Sr2Si2S3O3 (Fmmm)
functional: r2SCAN
electronic density of states near the Fermi level (within about 0.4 eV): 0.163 states/eV per atom

Al7Y3Zn2 (R-3m), V_Y⁰ (20-fold site), 48-atom simulation cell
functional: HSE12s
electronic density of states near the Fermi level (within about 0.4 eV): 0.266 states/eV per atom

GeSi2Ti5 (Ama2)
functional: LDA
electronic density of states near the Fermi level (within about 0.4 eV): 0.753 states/eV per atom

IrScTi (P31m), W_Ti, 1 of 9 replaced
functional: r2SCAN
electronic density of states near the Fermi level (within about 0.4 eV): 0.927 states/eV per atom

RhIr2Te6 (C2/m), Bi substituting for Ir, 1 in 12
functional: HSE06
electronic density of states near the Fermi level (within about 0.4 eV): 0.250 states/eV per atom

CuGeTi (I4/mmm), Ga_Ge, 1 of 18 replaced
functional: r2SCAN
electronic density of states near the Fermi level (within about 0.4 eV): 0.421 states/eV per atom

Ni3W4 (P1)
functional: vdW-DF3-opt1
electronic density of states near the Fermi level (within about 0.4 eV): 0.898 states/eV per atom

Ba3KNb4O12 (P4/mmm)
functional: vdW-DF-cx
electronic density of states near the Fermi level (within about 0.4 eV): 0.225 states/eV per atom

NNbTa (P-3m1)
functional: HSEsol
electronic density of states near the Fermi level (within about 0.4 eV): 0.358 states/eV per atom

InLaO (P4/nmm), In_La⁰, 24-atom simulation cell
functional: HSE12s+SOC
electronic density of states near the Fermi level (within about 0.4 eV): 0.319 states/eV per atom

CuAu-type IrNb, As_Ir, 1 of 16 replaced
functional: LDA
electronic density of states near the Fermi level (within about 0.4 eV): 0.770 states/eV per atom

Ni2YZn (Pmma), Pd_Ni (11-fold site), doped with 6.25% palladium
functional: BEEF-vdW
electronic density of states near the Fermi level (within about 0.4 eV): 0.702 states/eV per atom

δ′-niobium mononitride (P6_3/mmc), Cu_Nb, 1 of 18 replaced
functional: HSE03
electronic density of states near the Fermi level (within about 0.4 eV): 0.192 states/eV per atom

MoS8TiW2 (Pmm2), P_S (next to 2 Mo and 1 W), 1 of 32 replaced
functional: rVV10
electronic density of states near the Fermi level (within about 0.4 eV): 0.381 states/eV per atom

(001)-oriented Ca4Ir surface (I4_1/amd), film thickness 4.0 Å
functional: PBEsol
electronic density of states near the Fermi level (within about 0.4 eV): 0.682 states/eV per atom

LaPt4Zn (Cmmm), Cu_Zn, 1 of 6 replaced
functional: r2SCAN
electronic density of states near the Fermi level (within about 0.4 eV): 0.415 states/eV per atom

AlPt5 (Cmmm), Ni_Pt (site 1 of 3), 1 of 30 replaced
functional: r²SCAN+rVV10
electronic density of states near the Fermi level (within about 0.4 eV): 0.654 states/eV per atom
spin polarization near EF: -4.73 %
total magnetic moment per cell: 2.075 Bohr magnetons
maximum spin magnetic moment on a single atom: 0.947 Bohr magnetons

fct iron platinum, Zn_Fe, doped with 25% zinc
functional: PBEsol
electronic density of states near the Fermi level (within about 0.4 eV): 0.802 states/eV per atom
spin polarization near EF: -49.93 %
total magnetic moment per cell: 10.2 Bohr magnetons
maximum spin magnetic moment on a single atom: 3.071 Bohr magnetons

N3Ti2Zr (C2/m)
functional: AM05
electronic density of states near the Fermi level (within about 0.4 eV): 0.409 states/eV per atom

CCo2Cr2 (C2/m)
functional: r2SCAN
electronic density of states near the Fermi level (within about 0.4 eV): 0.932 states/eV per atom
spin polarization near EF: -19.14 %
maximum spin magnetic moment on a single atom: 1.825 Bohr magnetons

PtSnTi6 (Pm-3), Zn_Pt, 1 of 4 replaced
functional: PBEsol+SOC
electronic density of states near the Fermi level (within about 0.4 eV): 1.168 states/eV per atom

TaMoSSe3 (P3m1), neutral Ta vacancy (next to 3 S and 3 Se), 48-atom cell
functional: r²SCAN+D3(BJ)
electronic density of states near the Fermi level (within about 0.4 eV): 0.274 states/eV per atom

CoFeGaHf (F-43m), Ir_Co, 1 of 8 replaced
functional: r2SCAN
electronic density of states near the Fermi level (within about 0.4 eV): 0.279 states/eV per atom

B2Ru3Sm (P6/mmm), La_Sm, 1 of 6 replaced
functional: r2SCAN
electronic density of states near the Fermi level (within about 0.4 eV): 0.895 states/eV per atom
spin polarization near EF: 41.17 %
total magnetic moment per cell: 22.77 Bohr magnetons
maximum spin magnetic moment on a single atom: 5.413 Bohr magnetons

Mn2B (dimanganese boride) (Fddd)
functional: LDA
electronic density of states near the Fermi level (within about 0.4 eV): 0.977 states/eV per atom

Cu5Pd4 (Immm), V_Cu⁰ (next to 8 Cu and 4 Pd), 27-atom simulation cell
functional: r²SCAN+D3(BJ)
electronic density of states near the Fermi level (within about 0.4 eV): 0.606 states/eV per atom

CoSn2 (I4/mcm), As substituting for Co, 1 in 8
functional: SCAN+rVV10
electronic density of states near the Fermi level (within about 0.4 eV): 0.549 states/eV per atom

MgO4V2 (I4_1/amd), Te_V, 1 of 8 replaced
functional: HSE06
electronic density of states near the Fermi level (within about 0.4 eV): 0.060 states/eV per atom
spin polarization near EF: 99.08 %
total magnetic moment per cell: 3 Bohr magnetons
maximum spin magnetic moment on a single atom: 1.802 Bohr magnetons

Ni3Sn (P6_3/mmc), Li_Sn, 1 of 6 replaced
functional: HSE06
electronic density of states near the Fermi level (within about 0.4 eV): 0.565 states/eV per atom

SrMg2Sn4 (P-1)
functional: HSE06
electronic density of states near the Fermi level (within about 0.4 eV): 0.327 states/eV per atom

BRu3Ta (Pm-3m), Ta_i⁰, 40-atom simulation cell
functional: BLYP
electronic density of states near the Fermi level (within about 0.4 eV): 0.398 states/eV per atom

Ag2Al2La (P4/nmm), V_Ag⁰ (5-fold site), 40-atom simulation cell
functional: PBEsol
electronic density of states near the Fermi level (within about 0.4 eV): 0.611 states/eV per atom